We ran rev-vdW-DF2 on 4H-Ag (P63/mmc) and found that its lowest q = 0 optical phonon frequency ν_opt (minus sign if imaginary) is 51.21 cm-1.
We ran DFT-PBEsol on wurtzite GaAs (uniaxially strained by +2.4% along [0001]) and found that its lowest q = 0 optical phonon frequency ν_opt (minus sign if imaginary) is 59.41 cm-1.
We ran DFT-PBE on NiAs-type MnSe (P63/mmc) (-1% (0001) biaxial strain) and found that its lowest q = 0 optical phonon frequency ν_opt (minus sign if imaginary) is 87.67 cm-1.
When LaH3 (Fm-3m) (uniaxially strained by +0.5% along [110]) is calculated with DFT-PBE (remark: doubtful), the lowest q = 0 optical phonon frequency ν_opt (minus sign if imaginary) is 252.7 cm-1.
When LaYTi2O6 (P-3m1) is calculated with MACE-MPA-0 (machine-learned potential), the lowest q = 0 optical phonon frequency ν_opt (minus sign if imaginary) is 60.44 cm-1.
When wurtzite AlSb (P63mc) (-2.25% biaxial strain in the (10-10) plane, other dimensions held) is calculated with PET-MAD-S 1.6+D3(BJ) (machine-learned potential), the lowest q = 0 optical phonon frequency ν_opt (minus sign if imaginary) is 42.41 cm-1.
When TiSi (Cmmm) (+4.5% (010) biaxial strain, out-of-plane dimension fixed) is calculated with DFT-PBEsol, the lowest q = 0 optical phonon frequency ν_opt (minus sign if imaginary) is 127.4 cm-1.
When MgGeN2 (P3m1) is calculated with DFT-PBEsol, the lowest q = 0 optical phonon frequency ν_opt (minus sign if imaginary) is 154.2 cm-1.
We ran r2SCAN+D3(BJ) on BiTeCl (P63mc) (+1.5% uniaxial strain along [0001], other dimensions held) and found that its lowest q = 0 optical phonon frequency ν_opt (minus sign if imaginary) is 17.26 cm-1.
We ran DFT-PBEsol on SnSrHf2O6 (P4/mmm) and found that its lowest q = 0 optical phonon frequency ν_opt (minus sign if imaginary) is -143.1 cm-1.
When wurtzite ZnSe (+3% (0001) biaxial strain, out-of-plane dimension fixed) is calculated with PET-MAD-S 1.6 (machine-learned potential), the lowest q = 0 optical phonon frequency ν_opt (minus sign if imaginary) is 56.49 cm-1.
When ordered In0.5Ga0.5As (P3m1) (-1.6% (0001) biaxial strain) is calculated with DFT-PBEsol, the lowest q = 0 optical phonon frequency ν_opt (minus sign if imaginary) is 34.07 cm-1.
When PbTiO2S (P4mm) (at 5 GPa) is calculated with DFT-PBE, the lowest q = 0 optical phonon frequency ν_opt (minus sign if imaginary) is 110.6 cm-1 and the ε∞ (isotropic average) is 8.998.
We ran MEAM (force field) on Mn3Fe2Ni5 (P4/mmm) and found that its lowest q = 0 optical phonon frequency ν_opt (minus sign if imaginary) is 81.51 cm-1.
When As4O3S3 (C2) is calculated with PBE+D3(BJ), the lowest q = 0 optical phonon frequency ν_opt (minus sign if imaginary) is 33.58 cm-1.
We ran DFT-PBEsol on hexagonal Na3Sb (P63/mmc) and found that its lowest q = 0 optical phonon frequency ν_opt (minus sign if imaginary) is 46.50 cm-1.